Relaxed structures from a DFT study of the gas-phase protolysis Cu(acac)2 + (CH3)2NNH2 → Cu(CH3N(CH3)NH)(acac) + Hacac; Hacac: acetylacetone (enol), acac: acetylacetonate

They can include metastable forms and fragments. Learned potentials proposed many of the starting structures.

A free molecule (7 C, 1 Cu, 14 H, 2 N and 2 O atoms, doublet), relaxed in ωB97X-D3(BJ):
26
pbc="F F F"
Cu -0.652 -0.777 0.188
C -1.977 1.355 3.597
H -3.054 1.154 3.479
H -1.837 2.387 3.947
H -1.598 0.656 4.359
C -1.277 1.076 2.281
O -1.411 -0.108 1.847
C -0.559 2.123 1.669
H -0.551 3.083 2.187
C 0.153 2.048 0.45
C 0.867 3.293 -0.042
H 0.748 4.153 0.631
H 1.939 3.068 -0.158
H 0.48 3.555 -1.039
O 0.26 1.028 -0.288
C 1.514 -1.4 -2.026
H 1.911 -1.324 -3.048
H 2.32 -1.74 -1.349
H 1.157 -0.418 -1.689
N 0.407 -2.341 -2.019
C 0.631 -3.646 -2.614
H 1.303 -4.264 -1.989
H -0.331 -4.167 -2.73
H 1.084 -3.522 -3.608
N -0.446 -2.242 -1.001
H -1.08 -3.034 -1.035

The reactants' complex (12 C, 1 Cu, 22 H, 2 N and 4 O atoms, doublet), relaxed in ωB97X-D3(BJ):
41
pbc="F F F"
Cu -0.458 0.348 0.317
C 1.245 -0.745 4.066
H 2.284 -0.887 3.729
H 1.184 0.258 4.516
H 0.998 -1.503 4.821
C 0.328 -0.797 2.865
O 0.577 0.058 1.959
C -0.699 -1.756 2.821
H -0.806 -2.431 3.67
C -1.601 -1.892 1.747
C -2.658 -2.972 1.803
H -2.611 -3.565 2.726
H -2.537 -3.635 0.933
H -3.65 -2.502 1.717
O -1.613 -1.181 0.699
C 1.349 4.016 -0.75
H 2.371 3.611 -0.816
H 1.26 4.527 0.22
H 1.189 4.735 -1.565
C 0.378 2.859 -0.792
O 0.458 2.055 0.183
C -0.52 2.747 -1.872
H -0.5 3.522 -2.638
C -1.474 1.722 -1.991
C -2.437 1.737 -3.157
H -2.303 0.812 -3.74
H -2.296 2.607 -3.812
H -3.467 1.73 -2.769
O -1.613 0.744 -1.194
C 1.164 -2.205 -0.477
H 1.261 -2.258 0.617
H 1.977 -2.798 -0.944
H 0.195 -2.643 -0.758
N 1.208 -0.809 -0.905
C 1.004 -0.685 -2.345
H 0.018 -1.096 -2.604
H 1.034 0.377 -2.616
H 1.785 -1.225 -2.917
N 2.433 -0.174 -0.551
H 3.198 -0.846 -0.606
H 2.345 0.14 0.411
